First-principles data

[r2SCAN+rVV10] triclinic C17H15NO5 [P-1, No. 2]: density of states effective mass for electrons = 10 mₑ, conduction band effective density of states Nc at 300 K = 8e+20 cm⁻³, energy difference between the first and second conduction bands = 0.03 eV, hole effective mass = 20 mₑ, effective hole mass for density of states calculations = 9.9 mₑ, 300 K effective density of valence-band states NV = 7.8e+20 cm⁻³
[r2SCAN+rVV10] monoclinic KRbSb2S4 [C2, No. 5]: density of states effective mass for electrons = 1.3 mₑ, conduction band effective density of states Nc at 300 K = 3.9e+19 cm⁻³, energy difference between the first and second conduction bands = 0.03 eV, hole effective mass = 1.1 mₑ, effective hole mass for density of states calculations = 1.2 mₑ, 300 K effective density of valence-band states NV = 3.1e+19 cm⁻³
[r2SCAN+rVV10] K2MgCdAs2 [P-4m2]: density of states effective mass for electrons = 0.14 mₑ, conduction band effective density of states Nc at 300 K = 1.3e+18 cm⁻³, energy difference between the first and second conduction bands = 0.83 eV, hole effective mass = 0.59 mₑ, effective hole mass for density of states calculations = 2.8 mₑ, 300 K effective density of valence-band states NV = 1.1e+20 cm⁻³
[r2SCAN+rVV10] trigonal PdAgCsBr6 [P312, No. 149]: density of states effective mass for electrons = 7.1 mₑ, conduction band effective density of states Nc at 300 K = 4.7e+20 cm⁻³, energy difference between the first and second conduction bands = 0.06 eV, hole effective mass = 11 mₑ, effective hole mass for density of states calculations = 13 mₑ, 300 K effective density of valence-band states NV = 1.1e+21 cm⁻³
[r2SCAN+rVV10] monoclinic TcH2Br6 [C2/c, No. 15]: density of states effective mass for electrons = 14 mₑ, conduction band effective density of states Nc at 300 K = 1.3e+21 cm⁻³, energy separation to the next conduction band of the same spin = 0.00 eV, hole effective mass = 19 mₑ, effective hole mass for density of states calculations = 11 mₑ, 300 K effective density of valence-band states NV = 9.2e+20 cm⁻³
[r2SCAN+rVV10] rhombohedral PaLa2NaS6 [R3, No. 146]: density of states effective mass for electrons = 17 mₑ, conduction band effective density of states Nc at 300 K = 1.8e+21 cm⁻³, energy difference between the first and second conduction bands = 0.19 eV, hole effective mass = 5.7 mₑ, effective hole mass for density of states calculations = 14 mₑ, 300 K effective density of valence-band states NV = 1.4e+21 cm⁻³
[r2SCAN] rhombohedral Rb4V6O24Te3 [R-3c, No. 167]: density of states effective mass for electrons = 10 mₑ, conduction band effective density of states Nc at 300 K = 8e+20 cm⁻³, energy difference between the first and second conduction bands = 0.00 eV, hole effective mass = 18 mₑ, effective hole mass for density of states calculations = 9.3 mₑ, 300 K effective density of valence-band states NV = 7.1e+20 cm⁻³
[r2SCAN+U] BiCo2BP2O10 [P21/m]: density of states effective mass for electrons = 39 mₑ, conduction band effective density of states Nc at 300 K = 6.2e+21 cm⁻³, energy separation to the next conduction band of the same spin = 0.00 eV, hole effective mass = 10 mₑ, effective hole mass for density of states calculations = 9.4 mₑ, 300 K effective density of valence-band states NV = 7.3e+20 cm⁻³
[r2SCAN] hexagonal PmO3H3 [P63/m, No. 176]: density of states effective mass for electrons = 0.59 mₑ, conduction band effective density of states Nc at 300 K = 1.1e+19 cm⁻³, energy difference between the first and second conduction bands = 1.60 eV, hole effective mass = 1.3 mₑ, effective hole mass for density of states calculations = 1.5 mₑ, 300 K effective density of valence-band states NV = 4.5e+19 cm⁻³
[r2SCAN] monoclinic PbKCsO3 [C2/c, No. 15]: density of states effective mass for electrons = 0.54 mₑ, conduction band effective density of states Nc at 300 K = 9.9e+18 cm⁻³, energy difference between the first and second conduction bands = 1.89 eV, hole effective mass = 3.1 mₑ, effective hole mass for density of states calculations = 11 mₑ, 300 K effective density of valence-band states NV = 8.6e+20 cm⁻³
[r2SCAN] monoclinic UAg2O2F4 [C2/m, No. 12]: density of states effective mass for electrons = 27 mₑ, conduction band effective density of states Nc at 300 K = 3.6e+21 cm⁻³, energy difference between the first and second conduction bands = 0.13 eV, hole effective mass = 7.6 mₑ, effective hole mass for density of states calculations = 15 mₑ, 300 K effective density of valence-band states NV = 1.4e+21 cm⁻³
[r2SCAN] KH2PO4 [P21]: density of states effective mass for electrons = 0.52 mₑ, conduction band effective density of states Nc at 300 K = 9.5e+18 cm⁻³, energy difference between the first and second conduction bands = 0.60 eV, effective hole mass for density of states calculations = 17 mₑ, 300 K effective density of valence-band states NV = 1.7e+21 cm⁻³, E(VB) − E(VB−1) = 0.00 eV
[r2SCAN+rVV10] monoclinic C8H16Cl2O2Pt [C2/c, No. 15]: density of states effective mass for electrons = 11 mₑ, conduction band effective density of states Nc at 300 K = 9.7e+20 cm⁻³, energy difference between the first and second conduction bands = 0.00 eV, hole effective mass = 23 mₑ, effective hole mass for density of states calculations = 13 mₑ, 300 K effective density of valence-band states NV = 1.2e+21 cm⁻³
[r2SCAN] Ca2TeO5 [C2/c]: density of states effective mass for electrons = 0.50 mₑ, conduction band effective density of states Nc at 300 K = 8.9e+18 cm⁻³, energy difference between the first and second conduction bands = 1.84 eV, hole effective mass = 5.2 mₑ, effective hole mass for density of states calculations = 5.2 mₑ, 300 K effective density of valence-band states NV = 3e+20 cm⁻³
[r2SCAN+U] orthorhombic RePaCo2O8 [Cmmm, No. 65]: density of states effective mass for electrons = 4.0 mₑ, conduction band effective density of states Nc at 300 K = 2e+20 cm⁻³, energy separation to the next conduction band of the same spin = 0.37 eV, hole effective mass = 3.4 mₑ, effective hole mass for density of states calculations = 8.6 mₑ, 300 K effective density of valence-band states NV = 6.3e+20 cm⁻³
[r2SCAN] monoclinic V3InBa2O11 [P21/c, No. 14]: density of states effective mass for electrons = 6.0 mₑ, conduction band effective density of states Nc at 300 K = 3.7e+20 cm⁻³, energy difference between the first and second conduction bands = 0.00 eV, hole effective mass = 9.4 mₑ, effective hole mass for density of states calculations = 13 mₑ, 300 K effective density of valence-band states NV = 1.1e+21 cm⁻³
[r2SCAN+rVV10] monoclinic Nd2LaK3Te6 [C2/m, No. 12]: density of states effective mass for electrons = 1.3 mₑ, conduction band effective density of states Nc at 300 K = 3.8e+19 cm⁻³, energy difference between the first and second conduction bands = 0.21 eV, hole effective mass = 0.62 mₑ, effective hole mass for density of states calculations = 1.1 mₑ, 300 K effective density of valence-band states NV = 3.1e+19 cm⁻³
[r2SCAN+U] Cd2FeGeO4 [P1]: density of states effective mass for electrons = 0.94 mₑ, conduction band effective density of states Nc at 300 K = 2.3e+19 cm⁻³, energy separation to the next conduction band of the same spin = 1.10 eV, hole effective mass = 2.0 mₑ, effective hole mass for density of states calculations = 3.8 mₑ, 300 K effective density of valence-band states NV = 1.9e+20 cm⁻³
[r2SCAN+rVV10] monoclinic HfTl2Se3 [P21/m, No. 11]: density of states effective mass for electrons = 1.9 mₑ, conduction band effective density of states Nc at 300 K = 6.6e+19 cm⁻³, energy difference between the first and second conduction bands = 0.00 eV, hole effective mass = 0.32 mₑ, effective hole mass for density of states calculations = 0.47 mₑ, 300 K effective density of valence-band states NV = 8.1e+18 cm⁻³
[r2SCAN+rVV10] orthorhombic potassium tetrabromoaluminate [Pnna, No. 52]: density of states effective mass for electrons = 0.39 mₑ, conduction band effective density of states Nc at 300 K = 6.1e+18 cm⁻³, energy difference between the first and second conduction bands = 0.48 eV, hole effective mass = 2.7 mₑ, effective hole mass for density of states calculations = 2.9 mₑ, 300 K effective density of valence-band states NV = 1.2e+20 cm⁻³
[r2SCAN+U] triclinic MnBi2F12 [P1, No. 1]: density of states effective mass for electrons = 3.8 mₑ, conduction band effective density of states Nc at 300 K = 1.9e+20 cm⁻³, energy separation to the next conduction band of the same spin = 1.14 eV, separation between the spin-up and spin-down conduction band minima = 0.23 eV, hole effective mass = 15 mₑ, effective hole mass for density of states calculations = 13 mₑ
[r2SCAN+rVV10] tetragonal CaKAs [P4/nmm, No. 129]: density of states effective mass for electrons = 0.28 mₑ, conduction band effective density of states Nc at 300 K = 3.8e+18 cm⁻³, energy difference between the first and second conduction bands = 1.01 eV, hole effective mass = 4.0 mₑ, effective hole mass for density of states calculations = 14 mₑ, 300 K effective density of valence-band states NV = 1.3e+21 cm⁻³
[r2SCAN] high-pressure spodumene (AlLiSi2O6): density of states effective mass for electrons = 0.47 mₑ, conduction band effective density of states Nc at 300 K = 8.1e+18 cm⁻³, energy difference between the first and second conduction bands = 1.69 eV, hole effective mass = 5.6 mₑ, effective hole mass for density of states calculations = 5.1 mₑ, 300 K effective density of valence-band states NV = 2.9e+20 cm⁻³
[r2SCAN] orthorhombic GaAcLa2N4 [Cmcm, No. 63]: density of states effective mass for electrons = 0.46 mₑ, conduction band effective density of states Nc at 300 K = 8e+18 cm⁻³, energy difference between the first and second conduction bands = 0.45 eV, hole effective mass = 2.6 mₑ, effective hole mass for density of states calculations = 6.2 mₑ, 300 K effective density of valence-band states NV = 3.9e+20 cm⁻³
[r2SCAN+U] monoclinic V2ZrO6 [Cm, No. 8]: density of states effective mass for electrons = 7.0 mₑ, conduction band effective density of states Nc at 300 K = 4.6e+20 cm⁻³, energy separation to the next conduction band of the same spin = 0.17 eV, hole effective mass = 22 mₑ, effective hole mass for density of states calculations = 18 mₑ, 300 K effective density of valence-band states NV = 2e+21 cm⁻³
[r2SCAN+U] triclinic WIn6MgO12 [P-1, No. 2]: density of states effective mass for electrons = 0.27 mₑ, conduction band effective density of states Nc at 300 K = 3.5e+18 cm⁻³, energy separation to the next conduction band of the same spin = 1.53 eV, hole effective mass = 22 mₑ, effective hole mass for density of states calculations = 12 mₑ, 300 K effective density of valence-band states NV = 1.1e+21 cm⁻³
[r2SCAN+rVV10] cubic LaLiFr2I6 [Fm-3m, No. 225]: density of states effective mass for electrons = 26 mₑ, conduction band effective density of states Nc at 300 K = 3.3e+21 cm⁻³, energy difference between the first and second conduction bands = 0.03 eV, hole effective mass = 1.2 mₑ, effective hole mass for density of states calculations = 5.2 mₑ, 300 K effective density of valence-band states NV = 3e+20 cm⁻³
[r2SCAN+rVV10] triclinic C30H26Cu3N4O10 [P-1, No. 2]: density of states effective mass for electrons = 7.3 mₑ, conduction band effective density of states Nc at 300 K = 4.9e+20 cm⁻³, energy separation to the next conduction band of the same spin = 0.63 eV, separation between the spin-up and spin-down conduction band minima = 0.26 eV, hole effective mass = 7.1 mₑ, effective hole mass for density of states calculations = 4.9 mₑ
[r2SCAN+U] monoclinic CoYBa2O5 [P21/c, No. 14]: density of states effective mass for electrons = 18 mₑ, conduction band effective density of states Nc at 300 K = 1.8e+21 cm⁻³, energy separation to the next conduction band of the same spin = 0.00 eV, hole effective mass = 12 mₑ, effective hole mass for density of states calculations = 9.8 mₑ, 300 K effective density of valence-band states NV = 7.7e+20 cm⁻³
[r2SCAN+rVV10] monoclinic InLiCsBr3 [P21/m, No. 11]: density of states effective mass for electrons = 1.1 mₑ, conduction band effective density of states Nc at 300 K = 2.9e+19 cm⁻³, energy difference between the first and second conduction bands = 0.58 eV, hole effective mass = 8.9 mₑ, effective hole mass for density of states calculations = 8.9 mₑ, 300 K effective density of valence-band states NV = 6.6e+20 cm⁻³
[r2SCAN] monoclinic IrBa2O4 [P21/c, No. 14]: density of states effective mass for electrons = 15 mₑ, conduction band effective density of states Nc at 300 K = 1.4e+21 cm⁻³, energy separation to the next conduction band of the same spin = 0.00 eV, effective hole mass for density of states calculations = 18 mₑ, 300 K effective density of valence-band states NV = 1.9e+21 cm⁻³, VB1–VB2 splitting in the spin channel of the VBM = 0.00 eV
[r2SCAN+rVV10] orthorhombic SrBa2Na3As2P [Amm2, No. 38]: density of states effective mass for electrons = 0.44 mₑ, conduction band effective density of states Nc at 300 K = 7.4e+18 cm⁻³, energy difference between the first and second conduction bands = 0.21 eV, hole effective mass = 0.42 mₑ, effective hole mass for density of states calculations = 0.60 mₑ, 300 K effective density of valence-band states NV = 1.2e+19 cm⁻³